Computed values

gaseous PdF2, name: palladium difluoride | ωB97M-V//ωB97X-D3(BJ) (remark: not checked against measurements; a ground state's spin is unsure) | vertical ionization energy: 11.85 eV | IP_ad: 11.64 eV | EA (vertical): 3.20 eV | adiabatic EA: 3.52 eV
Si(100)-(2×1), with one Cl on each dimer atom, etch step (*Si)2(*SiCl)Si• + XeF2(g) → (*Si)2(*SiCl)SiF + XeF(g) (the dangling bond taking F from XeF2), 1.18 nm² cell | r2SCAN+rVV10 | interatomic distance between the newly bonded Si and F atoms in the product: 1.60 Å
gas-phase reaction Cu(acac)2 + H2 → CuH(acac) + Hacac, acac: acetylacetonato | ωB97M-V//PBE0-D3(BJ) (remark: not checked against measurements; the saddle lies below the separated products; oxidative addition wasn't searched) | one-step enthalpic barrier at 298 K, measured from the isolated reactants: 132.7 kJ/mol | GTS − ΣG(separated reactants) at 298 K and 1 bar, one step: 162 kJ/mol | GTS − ΣG(separated reactants) at 500 K and 1 bar, one step: 184 kJ/mol | GTS − ΣG(separated reactants) at 700 K and 1 bar, one step: 207 kJ/mol
fluorinated wurtzite ZnO(10-10), with 11.9 F per nm², reaction Zn* + 2 F* → Zn vacancy + ZnF2(g) at a top Zn atom (originally bonded to 4 F and 1 O), 1.34 nm² cell | ωB97M-V//r2SCAN+rVV10 (remark: not checked against measurements; the surface is metastable, as it has a lower form) | etch product desorption energy: 2.68 eV
a-InGaZnO (In:Ga:Zn = 3:1:1), Ga atom (bonded to 4 O; to 5 O without the defect; 2.75 Å from the defect) at interstitial H (charge -1; as H on metal; nearest metals In at 1.9 Å, In at 1.9 Å, Ga at 2.7 Å, Zn at 3.0 Å and Zn at 3.0 Å) | r²SCAN (remark: not checked against measurements; a learned potential made the glass; usually not the lowest form at this charge; includes a lasting rearrangement of the glass; without the cell's charged background, about 0.2 eV higher per unit of positive charge; with the core hole its sign may differ) | initial-state chemical shift of the Ga 1s binding energy from its mean in the defect-free film: 0.17 eV | defect-induced initial-state shift in the Ga 1s binding energy of the same atom: 0.01 eV
reaction Ti(N(CH3)2)2Cl2(g) + Al(CH3)3(g) + 3/2 H2(g) → TiAl(s) + 2 CH3NCH2(g) + 3 CH4(g) + 2 HCl(g) | CCSD(T) with measured sublimation enthalpies and rev-vdW-DF2's formation energy of the solid | enthalpy change of the reaction at 298 K: 3.06 eV
isolated system of one neutral rubidium atom and one neutral hafnium atom, lowest electronic state found, relative to the separate atoms | scalar-relativistic Hartree-Fock (remark: not checked against measurements; lacks spin-orbit coupling, which matters here) | interatomic potential energy U(r) at r = 1.8 Å: 13.27 eV | interatomic potential energy U(r) at r = 2 Å: 7.248 eV | interatomic potential energy U(r) at r = 2.2 Å: 4.114 eV | interatomic potential energy U(r) at r = 2.4 Å: 2.450 eV | interatomic potential energy U(r) at r = 2.6 Å: 1.507 eV | interatomic potential energy U(r) at r = 2.8 Å: 0.939 eV
CH₃C(O)₂CC(CH₂)O* dissociation into CH₃C(O)O* and CH₂C(C)O* on Mo(111) | harmonic transition-state theory on RPBE//rev-vdW-DF2 | log10 of the rate constant of the forward reaction in s⁻¹ at 200 °C: 9.6 | log10 of the rate constant of the forward reaction in s⁻¹ at 300 °C: 10.3 | log10 of the rate constant of the forward reaction in s⁻¹ at 400 °C: 10.8 | base-10 logarithm of the per-site reverse rate constant in s⁻¹ at 300 °C and unit coverages: -0.3
Ti–N bond cleavage in Ti(OH)₃-NHTi(OH)₃ (a cluster model of an oxidized titanium nitride surface) by H₂SO₄ in aqueous solution, 3 further explicit waters, etchant at 1 mol/L, its parts already together, a path on which the metal first binds the new group | r2SCAN-D4/SMD//B3LYP-D4 (remark: this method missed its lab check; the change with temperature is unreliable; rough, as its top isn't a saddle; the metal has fewer neighbors than in many solids, so may react far more easily than its film; the metal may hold too few waters; ωB97M-V's barriers on metals are below measured ones; forms with a further bridge, which can be much lower, were left out) | log10 of the Eyring rate constant per bond (s⁻¹) at 80 °C and 1 M preassociated etchant: 7.2 | log10 of the Eyring rate constant per bond (s⁻¹) at 160 °C and 1 M preassociated etchant: 8.5
freestanding (011)-oriented HfO₂ thin film 8 cation layers thick, cut from the ferroelectric orthorhombic Pca2_1 phase, polar axis c, 1×2 cell, with 1 × (F⁻ added on the positive face and O replaced by F on the negative face) per 74 Å² cell | one-shot HSE06 on r2SCAN+rVV10 orbitals and geometries (remark: this method missed its lab check; the k-mesh can miss a band edge) | ionization energy from the bulk VBM at the positive polar surface: 8.04 eV | ionization energy from the bulk VBM at the negative polar surface: 8.43 eV
Al₀.₇₅Sc₀.₂₅N, layered hexagonal, buckling suppressed by constraint, Gd dopant on 4.17% of cation sites, stress-free, one quasi-random Al34Sc12Gd2N48 cell | r2SCAN+rVV10 | volume per cation: 21.91 Å^3 | unit-cell c/a ratio: 1.263
gas-phase addition reaction of WO₂Cl₂ with CH₃OH giving WO(CH₃O)(OH)Cl₂ | ωB97M-V//ωB97X-D3(BJ) (remark: not checked against measurements) | Δ‡H at 298 K (singlet PES, referenced to separated reactants): 36.3 kJ/mol
reduced-density amorphous SiO₂, one NH3 molecule, at one cell's bottleneck, centred 2.79 Å from the nearest atom of the undisturbed glass, closest contact H to O 2.28 Å | r2SCAN on r2SCAN+rVV10 geometries (remark: not checked against measurements; the glass is a bond-switching model; what the saddle joins is unconfirmed; the top is approximate, as no saddle converged) | activation energy for permeation, from the gas phase to the top of the easiest path through the glass: -0.03 eV | diffusion barrier (highest point on the lowest-barrier path through the glass, relative to the lowest-energy site): 0.78 eV
otherwise clean GaN(10-10), reaction Cl* + H* → HCl(g) (recombinative desorption) at two bonded surface atoms (Ga-Cl and N-H), 1.32 nm² cell | r2SCAN+rVV10 (remark: not checked against measurements) | reaction energy to the separated products: 3.18 eV
aqueous cleavage of the Si-C bond of Si(OH)3-CH2Cl (a cluster model of a low-k film, as made or after a plasma) by HF, 3 further explicit waters, etchant at 1 mol/L, associative path | LC-ωPBE-D3(BJ)/SMD//B3LYP-D4 (remark: this method missed its lab check; the change with temperature is unreliable) | common logarithm of the transition-state theory (TST) rate per bond per second in 1 molar etchant at 80 °C: -12.6
bare (111) face of copper, reaction [C5H7O2]* + Zr(NMe2)4 → NMe2* + [C5H7O2]Zr(NMe2)3* (Zr(NMe2)4 = tetrakis(dimethylamido)zirconium) at a full inhibitor layer of acetylacetone (enol) (bound by Hacac → C5H7O2* + ½ H2; 2.7 per nm²), less one molecule per cell,, 1.48 nm² cell, gas at 10 Pa | transition-state theory on r2SCAN+rVV10 (remark: not checked against measurements; from a constrained structure, not a true saddle; with estimated vibrations) | log10 of the forward rate per site in s⁻¹ at 250 °C, ignoring the reverse reaction: 4.1
NHN* → NH* + N* on Ir(111) | optB88-vdW//rev-vdW-DF2 (remark: not checked against measurements) | reaction energy with each species adsorbed separately: -1.17 eV
amorphous In-Zn oxide (In:Zn = 1:3), 13 O atoms (those within 4 Å of the defect) at an O vacancy holding one H (charge +1; as H on metal; the missing O was bonded to 1 In and 3 Zn; nearest metals Zn at 1.9 Å, In at 2.1 Å, Zn at 2.3 Å, Zn at 2.8 Å and Zn at 3.2 Å) | r²SCAN (remark: not checked against measurements; a learned potential made the glass; without the cell's charged background, about 0.2 eV higher per unit of positive charge) | mean initial-state chemical shift in O 1s binding energy with respect to the same sites in the defect-free host: 0.08 eV
amorphous InGaZnO4 of low density (5.53 g/cm³), O atom (bonded to 1 Ga and 2 Zn; 2.37 Å from the defect) at interstitial H (charge +1; as a hydroxyl; nearest metals In at 2.6 Å, In at 2.7 Å, Zn at 2.8 Å, Zn at 3.0 Å and In at 3.1 Å) | LAK on r2SCAN geometries (remark: such values missed their lab check; a learned potential made the glass) | ¹⁷O QCC (C_Q): 4.75 MHz
a-InGaZnO (In:Ga:Zn = 1:1:2), Ga atom (bonded to 4 O and 1 H; to 5 O without the defect; 1.82 Å from the defect) at an O vacancy holding one H (charge +1; as H on metal; the missing O was bonded to 2 Ga and 1 Zn; nearest metals Ga at 1.7 Å, Ga at 1.9 Å, Zn at 2.0 Å, In at 3.2 Å and Zn at 3.4 Å) | r²SCAN (remark: such values missed their lab check; a learned potential made the glass) | ⁷¹Ga quadrupole coupling C_Q (eQV_zz/h): 40.6 MHz | ηQ: 0.15
amorphous TiO₂ with 4.1×10¹⁴ OH/cm², bis(acetylacetonato)dioxomolybdenum adsorbed, 1.46 nm² cell | transition-state theory on optB88-vdW//r2SCAN+rVV10 (remark: not checked against measurements; a lower, reacted state exists; one patch of a glass that a learned potential made) | Arrhenius desorption activation energy of the intact molecule at 250 °C: 1.77 eV | log10(k_des/s⁻¹) for molecular desorption at 150 °C: -0.6 | log10(k_des/s⁻¹) for molecular desorption at 250 °C: 3.5 | log10(k_des/s⁻¹) for molecular desorption at 350 °C: 6.2 | log10(k_des/s⁻¹) for molecular desorption at 450 °C: 8.1
β-Si₃N₄(0001) with 6.0 OH and 6.0 NH per nm², after F-for-OH exchange at 6.0 per nm², reaction OH(surface) + 1/2 F2(g) → F(surface) + 1/2 O2(g) + 1/2 H2(g), 1.50 nm² cell | rev-vdW-DF2//r2SCAN+rVV10 (remark: not checked against measurements; the starting surface has a lower form) | average reaction energy from zero to this coverage: -0.63 eV
regular network Si-O bond near the interface of a-SiO₂ with an a-La₂O₃ overlayer, 2.7 Å into the amorphous SiO2 from interface 1, total charge 0, reaction: Si-O + a free H atom → Si• + H-O | HISS + transition-state theory with a kT/h prefactor (remark: one path at one site in one model; an end point may not be fully relaxed; may include a change elsewhere in the stack; more than one step, with one saddle converged; not checked against measurements) | common logarithm of the forward rate coefficient in s⁻¹, with zero-point correction, at 125 °C: 9.4 | common logarithm of the forward rate coefficient in s⁻¹, with zero-point correction, at 400 °C: 11.1
the reaction Ru(tmm)(CO)3* → Ru(tmm)(CO)2* + CO* on Ru(0001) precovered with 7.5 NH per nm², 1.59 nm² cell, tmm: trimethylenemethane | rev-vdW-DF2 (remark: this method missed its lab check on clean surfaces' barriers; the barrier may be too high, as the path starts above the reactants' lowest state; an earlier saddle may be higher; the clean surface's value is doubtful) | change in transition-state energy from the clean surface, with both energies relative to the gas: 1.10 eV
gas-phase dissociation Sn(NEtMe)⁺ → Sn⁺ + NEtMe | ωB97M-V//ωB97X-D3(BJ) (remark: not checked against measurements) | dissociation energy at 0 K: 3.37 eV
gas-phase reaction SiI2(CH3)2 → C2H6 + SiI2 | CCSD(T)//PBE0-D3(BJ) (remark: not checked against measurements) | enthalpy of reaction at 298 K: 199.8 kJ/mol
gaseous [AlMe2(NEtMe)]2 | PBE0-D3(BJ) | Al-L bond length (L bound through C): 1.966 Å | shortest Al-N distance, centre to ligand: 1.972 Å | max. Al-N bond length (central atom to ligand): 1.977 Å | intrinsic atomic orbital charge on the central Al: 1.08 e | Bader charge of the central Al atom: 2.38 e | M–M distance, where M is the central atom: 2.783 Å
clean TiN(100) surface with an adsorbed Cu_6 cluster, lowest form found, unreacted with the surface | RPBE (remark: the same calculation in r2SCAN+rVV10 missed its lab check) | average adatom–adatom binding energy per atom of the cluster, isolated-adatom reference (positive = attractive): 0.85 eV | detachment energy of one atom to an isolated adatom: 1.29 eV | formation energy per atom with respect to bulk metal: 0.89 eV | binding energy per atom relative to free atoms (positive = bound): 2.15 eV | fragmentation energy, N → 4 + 2 atoms, both fragments adsorbed: 1.79 eV | fragmentation energy, N → 3 + 3 atoms, both fragments adsorbed: 2.05 eV
alpha-Al2O3 (space group R-3c), Mn on Al's site, charge -1, 5 unpaired electrons | HSE | d(Mn–O) for the 3 closest O atoms: 1.98 Å | harmonic manganese–oxygen stretch constant for the 3 closest oxygen atoms: 9.2 eV/Å² | 4th to 6th shortest Mn–O interatomic distance: 2.20 Å | Mn–O stretching force constant for the 4th to 6th nearest O atoms: 2.3 eV/Å²
isolated system of one neutral zinc atom and one neutral indium atom, lowest electronic state found, relative to the separate atoms | scalar-relativistic LDA (remark: not checked against measurements) | interatomic potential energy U(r) at r = 2.2 Å: 0.032 eV | interatomic potential energy U(r) at r = 2.4 Å: -0.494 eV | interatomic potential energy U(r) at r = 2.6 Å: -0.654 eV
gas-phase ion-pair formation e⁻ + HfCp2F2 → HfCp2F⁺ + F⁻ + e⁻ | r2SCAN-D4//ωB97X-D3(BJ) (remark: not checked against measurements) | thermochemical onset at 0 K: 8.88 eV
anti-aligned SnS₂-on-HfS₂ bilayer under in-plane interlayer translation from the AbC AcB to the AbC BaC registry, sites lettered from the bottom, anions in capitals, strained to a common lattice | DFT-LDA (remark: not checked against measurements) | lattice constant: 3.591 Å | change in electrostatic potential difference across the slab (vacuum above minus vacuum below): -92.8 mV | switchable 2D polarization (half the absolute change in out-of-plane dipole moment per unit area): 0.411 pC/m | sliding barrier (out of AbC AcB stacking): 23.69 meV per unit cell | sliding barrier per area (out of AbC AcB stacking): 2.121 meV/Å² | sliding barrier (out of AbC BaC stacking): 6.11 meV per unit cell